DFT results

Within r²SCAN+rVV10, a nitrogen-on-sulfur substitution in Li5CuO2S in No. 123 (1 in 4) (remark: doubtful) is found to have a net spin magnetization integrated over the cell of 1 Bohr magnetons. Within DFT-PBE, InAlO3 in Cc (remark: doubtful: it includes the strain energy of another functional's geometry) is found to have a heat of formation of -2.19 eV atom⁻¹. Within AM05, In3Al2P3As2 in No. 8 (remark: doubtful: it includes the strain energy of another functional's geometry) is found to have a heat of formation of -0.30 eV atom⁻¹. Within DFT-PBE, AlInP6O18 in No. 1 is found to have a heat of formation of -2.22 eV atom⁻¹.